First-principles data

## Na2GeO3 (space group Cmc21)
r2SCAN meta-GGA results
net magnetic moment μ: 0.0 μ_B/atom

## HfZr₂Ga₂ (space group P4/mbm)
r2SCAN meta-GGA results
remark: the magnetic order is undecided
net magnetic moment μ: 0.2 μ_B/atom

## Cs₂K₂ZnP₂ (space group R-3m)
r2SCAN+rVV10 results
net magnetic moment μ: 0.0 μ_B/atom

## CaLa₂Sn (space group P4/mmm)
r2SCAN meta-GGA results
net magnetic moment μ: 0.0 μ_B/atom

## YMgCdIn (space group F-43m)
DFT (PBEsol) results
net magnetic moment μ: 0.0 μ_B/atom

## NaThS₂ (space group R-3m)
r2SCAN+rVV10 results
net magnetic moment μ: 0.0 μ_B/atom

## Nd₃InC (space group Pm-3m)
r2SCAN meta-GGA results
remark: 4f moments left out
net magnetic moment μ: 0.0 μ_B/atom

## LiGe₂BrCl₂ (space group P-3m1)
r2SCAN+D4 results
net magnetic moment μ: 0.0 μ_B/atom

## zirconium monophosphide (space group R3m)
r2SCAN meta-GGA results
net magnetic moment μ: 0.0 μ_B/atom

## CsAu₃ (space group P6₃/mmc)
DFT (PBEsol) results
net magnetic moment μ: 0.0 μ_B/atom

## Zn(ClO₂)₂ (space group C2)
r2SCAN meta-GGA results
net magnetic moment μ: 0.0 μ_B/atom

## LaBiOS2 (space group P4/nmm)
rev-vdW-DF2 results
net magnetic moment μ: 0.0 μ_B/atom

## Rb₂CdCl₂F₂ (space group I4/mmm)
r2SCAN+rVV10 results
net magnetic moment μ: 0.0 μ_B/atom

## AlMoO4 (space group C2/m)
r2SCAN+D4 results
net magnetic moment μ: 0.0 μ_B/atom

## La₂DyAl (space group P4/mmm)
r2SCAN meta-GGA results
remark: 4f moments left out
net magnetic moment μ: 0.0 μ_B/atom

## Li4Bi2Te (space group I4/mmm)
optB86b-vdW results
net magnetic moment μ: 0.0 μ_B/atom

## CoPS3 (space group C2/m)
r2SCAN meta-GGA results
net magnetic moment μ: 0.0 μ_B/atom

## PrPt₄B (space group P6/mmm)
r2SCAN+rVV10 results
remark: 4f moments left out
net magnetic moment μ: 0.0 μ_B/atom

## LiIr₂Be (space group Fm-3m)
DFT (PBE) results
net magnetic moment μ: 0.0 μ_B/atom

## Sr₂P₂Se₆ (space group P2₁/c)
r2SCAN+rVV10 results
net magnetic moment μ: 0.0 μ_B/atom

## Ti3O2F (space group P4/mmm)
r2SCAN meta-GGA results
net magnetic moment μ: 0.0 μ_B/atom

## FeTiS (space group F-43m)
HSE06 hybrid DFT results
net magnetic moment μ: 0.0 μ_B/atom

## KCaIrH₆ (space group F-43m)
r2SCAN meta-GGA results
net magnetic moment μ: 0.0 μ_B/atom

## Sb₂S₂BrCl (space group Pmn2₁)
HSE06+D3 results
net magnetic moment μ: 0.0 μ_B/atom